When hydroxylated wurtzite ZnO(0001), with 5.6 bridging OH per nm², after adsorbing 3.7 HF per nm² (1.08 nm² cell) is calculated with r²SCAN+rVV10 (remark: a rebuilt layer, which a real surface needn't reach; from a provisional projection; the polar slab has an unscreened field), the mean F-Zn ICOHP for added F bonded to 1 Zn is -1.66 eV and the mean fluorine–zinc bond order (ICOBI) for added fluorine bound to 1 Zn is 0.19.